DFT results

Q: What does r2SCAN ΔSCF on r2SCAN+rVV10 geometries give for a Zr atom (bonded to 4 N, and to 2 O of the surface) of intact adsorbed Zr(NMe2)4 on hydroxyl-covered monoclinic ZrO2(-111) with a bridging OH density of 4.5 × 10¹⁴ cm⁻² (coverage 0.75 per nm²) (remark: its lab check passed, but had no case like this; a bond of the surface opens; less sure for a transition metal in a compound)?
A: The ΔE_B(Zr 3d5/2) relative to the substrate line is -0.54 eV, the initial-state Zr 3d5/2 chemical shift referenced to the substrate signal is -0.36 eV and the final-state (screening) contribution to the Zr 3d5/2 binding energy shift from the substrate line is -0.18 eV.